Computed values

gallium aluminum antimonide GaAl$_{2}$Sb$_{3}$ (I$\bar{4}$m2, #119), pressure: 1.5 GPa | DFT (r2SCAN) | lattice constant a: 4.329 Å | lattice constant c: 18.31 Å | density: 4.733 g/cm³ | mean distance to the nearest neighbour: 2.646 Å | shortest distance from Sb to its first shell of neighbours: 2.641 Å | longest distance from Sb to its first shell of neighbours: 2.653 Å
Mg4Hg2Se2TeS3 (C2) | WC | electron effective mass: 0.14 m_e
molybdenum tantalum niobium carbide MoTa$_{2}$NbC$_{4}$ (P4/mmm, #123) | mBEEF | theoretical band gap: 0.0 eV
intermetallic HfAgNiAl (P6$_{3}$mc, #186) | DFT (PBEsol) | resistivity at 300 K: 37 μΩ cm
intermetallic LiYRhBi (F$\bar{4}$3m, #216) | DFT (PBEsol) | volume: 19 Å³/atom
intermetallic SrMgZn$_{2}$ (R3m, #160) | optPBE-vdW | formation energy: -0.2 eV/atom
LaLu2Zn (P4mm), on the lattice of LaSc2Zn | HSE03+SOC | density of states within about 0.2 eV of the Fermi level: 0.865 states/eV per atom | mean Fermi velocity: 3.027 10⁵ m/s
beryllium lead zinc telluride Be$_{2}$PbZnTe$_{4}$ (P3m1, #156) | hybrid DFT (HSE06) | theoretical band gap: 0.8 eV
Ca2CdO3 (Immm) | DFT (LDA) | volume: 14 Å³/atom
intermetallic CoNi$_{2}$Fe$_{3}$ (C2/m, #12) | DFT (r2SCAN) (remark: doubtful: it relaxed to a cell whose proportions differ from the given one's by over 8%) | energy of mixing from NiFe and CoFe in the P4/mmm structure: 71.07 meV/atom | Poisson's ratio (Hill average): 0.347 | longitudinal speed of sound in a polycrystal: 5.628 km/s | transverse speed of sound in a polycrystal: 2.726 km/s | elastic Debye temperature: 405.9 K
NaLi2Sb (Fm-3m) | HSE12 | theoretical smallest direct gap: 2.743 eV
Mn$_{2}$Pb$_{2}$Y (I4/mmm, #139) | DFT (LDA) (remark: not the ground state) | magnetic moment: 0.9 μB/atom